- Cu2O(100) with a bridging OH density of 5.6 nm⁻², as a model of the native oxide on Cu, reaction Zr(NMe2)4 → Zr(NMe2)3* + NMe2* (with further changes of bonds; Zr(NMe2)4 = tetrakis(dimethylamido)zirconium), 1.43 nm² surface unit cell, gas-phase pressure of 10 Pa: transition-state theory on r2SCAN+rVV10 (remark: this method missed its lab check on sticking probabilities; crowded by its periodic images; includes a rearrangement of the surface; other bonds change too; the product can fall back, so it assumes a further step that takes 1 s; the saddle may be that of another motion; with estimated vibrations) log₁₀ of the net reaction rate per surface site (s⁻¹) at 150 °C, side reactions ignored 4.0, log₁₀ of the net reaction rate per surface site (s⁻¹) at 250 °C, side reactions ignored 0.9, log₁₀ of the net reaction rate per surface site (s⁻¹) at 350 °C, side reactions ignored -2.3, log₁₀ of the net reaction rate per surface site (s⁻¹) at 450 °C, side reactions ignored -4.6
- gas-phase reaction WCl5 + Si(OH)(NH2)3 → W(OSi(NH2)3)Cl4 + HCl, second reactant: a molecular model of a silanol on nitride; surface modeled: silicon nitride: PW6B95-D3(BJ)//ωB97X-D3(BJ) (remark: not checked against measurements; strong spin-orbit coupling is left out) enthalpy barrier at 298 K with respect to the free reactants on the doublet potential energy surface -26.1 kJ mol⁻¹
- single gas-phase pair of neutral Br and Ba atoms, lowest-lying electronic state obtained: scalar-relativistic r2SCAN energy of the next electron configuration found above the lowest at 1 Å separation 0.42 eV, energy of the next electron configuration found above the lowest at 1.1 Å separation 0.03 eV, energy of the next electron configuration found above the lowest at 1.2 Å separation 0.69 eV, energy of the next electron configuration found above the lowest at 1.4 Å separation 0.13 eV, energy of the next electron configuration found above the lowest at 1.5 Å separation 0.20 eV, energy of the next electron configuration found above the lowest at 1.6 Å separation 0.39 eV
- [GaF3(H2O)3]⁰(aq), S = 0 state in an octahedral environment: B3LYP-D4/C-PCM with no outer waters maximum harmonic vibrational wavenumber 3820 cm-1
- indium gallium oxide (amorphous, 2 In per 1 Ga), In atom (with a share of the trapped electrons; neighbours O at 2.17, 2.18 and 2.19 Å; nearest metal In at 2.90 Å; 3.46 Å from the defect) at interstitial H (charge -1; as a hydroxyl; nearest metals Ga at 2.4 Å, In at 2.6 Å, In at 2.6 Å, Ga at 2.8 Å and In at 2.9 Å): r2SCAN ΔSCF (remark: not checked against measurements; a learned potential made the glass; metals trap two of the electrons, and in HSE06 such forms are almost never as stable as charge +1; without the cell's charged background, about 0.2 eV higher per unit of positive charge) indium 3d core-level binding energy minus its mean value in the film without defects -0.17 eV
- gaseous BH(NH2)2, name: diaminoborane: ωB97M-V//ωB97X-D3(BJ) VIE 9.44 eV
- CH3CH2CH(ads) on Ru(0001): rev-vdW-DF2 minimum adsorbate–surface C–Ru distance 2.08 Å, minimum adsorbate–surface H–Ru distance 1.75 Å, d_max(C-H) within the adsorbate 1.26 Å, internal C-C bond length of the adsorbate 1.53 Å
- α-quartz SiO2 (P3221, #154), C substituting for O, charge state +1, total spin 1/2, approximate point group C1: PBEsol on HSE06 geometries (remark: this charge is never the stable one) N↑ − N↓ summed over all C atoms 0.67 electrons, N↑ − N↓ summed over all O atoms 0.26 electrons, N↑ − N↓ summed over all Si atoms 0.07 electrons